## amorphous In-Zn oxide (In:Zn = 2:1), O atom (bonded to 3 In; 3.68 Å from the defect) at interstitial H (charge +1; as a hydroxyl; nearest metals Zn at 2.3 Å, In at 2.6 Å, In at 2.7 Å, In at 2.8 Å and In at 3.0 Å)
LAK on r2SCAN geometries results
remark: such values missed their lab check; a learned potential made the glass
quadrupole coupling C_Q of ¹⁷O: 3.27 MHz

## gaseous Si(nPr)(OMe)3, name: trimethoxy(propyl)silane
binary-encounter-Bethe (BEB) theory on Hartree-Fock orbitals with an ωB97M-V threshold results
remark: this method missed its lab check
peak total electron-impact ionization cross section: 22.9 Å²

## excess sulfur atom in a-TiN, mean value for the set of cells
r2SCAN results
remark: not checked against measurements; an unconverged hop may be higher; one hop may have a higher saddle; a learned potential made the glass
zero-point correction to the activation energy of permeation (from triplet S2 gas): 0.03 eV

## missing nitrogen atom with 2 added fluorine atoms near the GaN(1-100)/SiO2 interface, 0.5 Å from interface 1 on the GaN side
HSE06 results
remark: one site in one model; shallow levels aren't counted; its depth differs with its charge
stable charge with the Fermi level at the VBM of GaN: 1 e
stable charge with the Fermi level at the CBM of GaN: -1 e

## bare Mo(110), N atom (bonded to 2 C and Ta, and to Mo of the surface; one of 2 alike) of intact adsorbed Ta(NtBu)(NEt2)3, coverage 0.65 per nm²
r2SCAN on r2SCAN+rVV10 geometries results
Bader charge of N (ground state): -1.22 e
Bader charge of N (with the core hole, counting its charge): -1.19 e
adsorbate's gain of Bader electrons with the core hole (which overstates the charge transfer): 0.69

## a-HfO2 functionalized with OH at 6.7 groups/nm², Zn atom (in C2H5Zn; bonded to C, and to 2 O of the surface) of the adsorbed product of the step O-H* + ZnEt2 → O-ZnEt* + C2H6, at a coverage of 0.84/nm²
PBEsol ΔSCF on r2SCAN+rVV10 geometries results
remark: not checked against measurements; one small patch, and a learned potential made the glass; the product may have lower forms
core-level Zn 2p3/2 binding-energy shift (relative to Zn bonded to 2 C in gaseous ZnEt2): -2.01 eV

## amorphous indium-zinc oxide (5:1 In:Zn), In atom (bonded to 6 O at 2.05 to 2.33 Å), quenched structure 7, no defects
HSE06 on r2SCAN geometries results
remark: such values missed their lab check, which had only other elements; a learned potential made the glass; the sign means little, as η is near 1
quadrupole coupling C_Q of ¹¹⁵In: 171 MHz

## β-Si3N4(0001) with 6.0 Si-H per nm² alongside 6.0 NH per nm², one impact of a neutral 25 eV Ar atom, 0° off-normal, 0 K slab, initial line of flight 0.10 Å from H (0.6 Å above z = 0) and 0.53 Å from N (0.2 Å below), depth z positive into the slab from the outermost host atom
r2SCAN molecular dynamics results
remark: one trajectory, not a mean
gain in potential energy (at 210.8 fs): 5.69 eV
gain in potential energy (at 251 fs): 4.06 eV

## single SnTe sheet adopting the SnS crystal structure, at +1% biaxial strain, in a form that is relaxed from a start with the two planes slid opposite ways, and the metals close together between the chalcogens, on the polar form's lattice
r2SCAN results
remark: not checked against measurements
energy relative to the polar form: 134.91 meV per 4-atom cell

## atomic N on the α-cristobalite SiO2(101) surface carrying 4.9 OCH3 per nm², coverage 0.61 per nm², reacted: NH2 (with H2 from the surface, on C)
ωB97M-V//r2SCAN+rVV10 results
remark: not checked against measurements; other products may be lower
reactive adsorption energy from the gas (negative if exothermic): -3.28 eV

## abstraction reaction Al(C2H5)3 + Cl → Al(CH3CH)(C2H5)2 + HCl in the gas phase
ωB97M-V on a saddle from the learned potential OrbMol-v2 results
remark: not checked against measurements; DFT didn't confirm this saddle
transition-state electronic energy relative to the separated reactants (doublet path): -60.7 kJ/mol

## diamond cubic Si (space group Fd-3m), C_i, net spin moment: 1 μB for charge +1, 0 μB for charge 0
DD-r2SCAN results
remark: such values missed their lab check
vertical emission energy if radiative (electron capture at charge +1): 0.72 eV
vertical photoionization energy (electron release from charge 0): 0.92 eV
vertical emission energy if radiative (hole capture at charge 0): 0.23 eV
vertical photoionization energy (hole release from charge +1): 0.43 eV

## lone rhenium atom on a free-standing one-layer h-BN membrane with a 21.8° pentagon/heptagon tilt grain boundary of the N-N bonded type
RPBE on r2SCAN+rVV10 geometries results
remark: the same calculation in r2SCAN+rVV10 missed its lab check; the saddle is unconfirmed
energy relative to the free atom (at the transition state for passing through): 1.27 eV
energy relative to an adatom on the pristine sheet (at the transition state for passing through): 1.10 eV

## cleavage of AlI4* into AlI3* + I* on a D0₂₃ ZrAl3(110) slab terminated by Al
harmonic transition-state theory on rev-vdW-DF2 results
remark: this method missed its lab check on barriers; no saddle, as the path falls straight to the products
log10 of the forward rate constant in s⁻¹ (200 °C): 12.3
log10 of the forward rate constant in s⁻¹ (300 °C): 12.4
log10 of the forward rate constant in s⁻¹ (400 °C): 12.4
log10 of the backward rate constant in s⁻¹ (300 °C, per site at unit coverages): 0.4

## hydroxylated bixbyite In2O3(111) surface with 3.4 bridging OH groups per nm², In atom (in C2H6InO; bonded to O and C, and to 2 O of the surface) of the adsorbed product of the step O-InMe2* + H2O2 → O-InMe(OMe)* + H2O (earlier: InMe3 binds at O-H and loses Me as CH4), at a coverage of 0.56/nm²
r2SCAN on r2SCAN+rVV10 geometries results
remark: the product may have lower forms
Bader charge of In (ground state): 1.60 e
Bader charge of In (with the core hole, counting its charge): 2.02 e
adsorbate's gain of Bader electrons with the core hole (which overstates the charge transfer): 0.28

## cubic C (space group Fd-3m), C_i at the undissociated 60° dislocation core, Burgers vector 1/2⟨110⟩, line along ⟨110⟩, glide plane (111), core structure: glide set, with a 5/7 ring and its core atoms paired along the line, one defect per 10.1 Å of line
r2SCAN results
remark: this method missed its lab check in Si
binding energy to the dislocation (positive if they attract, charge 0): 8.15 eV
binding energy to the dislocation (positive if they attract, charge +1): 7.94 eV
binding energy to the dislocation (positive if they attract, charge -1): 9.29 eV

## extra Zn in BPSG doped at 3 B and 2 P per 14 Si, q = +2, midgap Fermi level, mean over the most stable site in each supercell
r2SCAN results
remark: not checked against measurements; the glass is a bond-switching model
solution energy (against bulk Zn): 1.81 eV
solution energy (against a free Zn atom): 0.34 eV

## 1L MoS2 with 2.9 F_S substitutions per nm², recoil ejection of MoF from the surface, 14.24 eV recoil along the outward surface normal applied to MoF as a unit, bridging ligands included, 5 Mo-S and 1 F-Mo surface bonds, Mo 1.53 Å beneath the topmost atom, 1.40 nm² supercell, T = 0 K, single MD trajectory
r2SCAN molecular dynamics results
force pulling the MoF back (at 117.69 fs): 1.76 eV/Å
force pulling the MoF back (at 142.1 fs): 1.82 eV/Å
force pulling the MoF back (at 168.25 fs): 1.33 eV/Å
force pulling the MoF back (at 204.14 fs): 0.77 eV/Å
force pulling the MoF back (at 249.91 fs): 0.32 eV/Å

## rutile GeO2 (P42/mnm) with Mo on 2.08% of the Ge sites (7.5×10²⁰ cm⁻³), periodic array of neutral dopants, at the undoped r2SCAN lattice, no spin-orbit coupling
LAK on r2SCAN geometries results
remark: not checked against measurements
shift of the valence band edge on doping (aligned at the host's cores): -0.010 eV
spectral weight kept by the valence band edge: 100 %
share of the valence band edge on Mo: 0.1 %
spin splitting of the valence band edge (minority minus majority): 0.005 eV
shift of the conduction band edge on doping (aligned at the host's cores): 0.097 eV
spectral weight kept by the conduction band edge: 97 %

## the reaction SiHCl3* → SiCl3* + H* on Si/Ti-terminated Ti5Si3(0001)
harmonic transition-state theory on rev-vdW-DF2 results
remark: this method missed its lab check on barriers; the program warned about an electronic state; it probably has a faster way to split
log10 of the forward rate constant in s⁻¹ (200 °C): 9.7
log10 of the forward rate constant in s⁻¹ (300 °C): 10.2
log10 of the forward rate constant in s⁻¹ (400 °C): 10.6
log10 of the backward rate constant in s⁻¹ (300 °C, per site at unit coverages): -2.1
log10 of the reaction probability per collision from the gas (300 °C): 0.0

## the reaction SiH2Cl2* → SiH2Cl* + Cl* on Si-terminated C54-TiSi2(111) precovered with 4.4 CH3CH(CH3)O per nm², 1.36 nm² cell
optB88-vdW//rev-vdW-DF2 results
remark: the same calculation in rev-vdW-DF2 missed its lab check on clean surfaces' barriers; the surface itself rearranges; the layer rearranges into a higher form than its reference, and a lower one may exist; the layer has a lower arrangement that the search missed; counts from the reactant's rearranged layer; the top may be too high, as its layer is in a higher form than the reactant's; the search may have missed a lower arrangement of the layer; getting through the layer probably has a higher barrier
reverse activation barrier from the separately adsorbed products: 0.67 eV

## cubic hafnium nitride HfN (space group Fm-3m), vacancy-mediated migration of iridium, substitutional on the Hf site, paired with V_Hf
r2SCAN results
Bader charge of Ir (at the transition state): -0.47 e
magnetic moment of Ir (at the transition state): 0 μB
relaxation volume (at the transition state): 8.2 Å³
shortest Ir-N distance (at the transition state): 1.99 Å
shortest Ir-Hf distance (at the transition state): 2.55 Å

## a free-standing (0001) film of 7 cation layers cut from wurtzite (P63mc) AlN, 2×2 cell, with 3 × (OH⁻ added on the positive face and H⁺ added on the negative face), doped with 1 Y for Al per 33 Å² cell, dopants in the outermost cation layer at the polarization's negative face
r2SCAN+rVV10 results
remark: not checked against measurements; includes a lasting rearrangement of the host
solution energy (taking up rock-salt YN and giving off wurtzite AlN): 2.593 eV per Y

## cubic gallium arsenide GaAs (space group F-43m), Li interstitial at the As-core 30° Shockley partial dislocation, Burgers vector 1/6⟨112⟩, line along ⟨110⟩, glide plane (111), core structure: glide set, with its core atoms paired along the line, one defect per 16.0 Å of line
dielectric-dependent r2SCAN hybrid on r2SCAN geometries results
remark: the same calculation in r2SCAN missed its lab check in Si; includes the potential of a charged line, which depends on the cell
binding energy to the dislocation (positive if they attract, Fermi level at mid-gap, charge -1 at the core and +1 in the bulk): 0.61 eV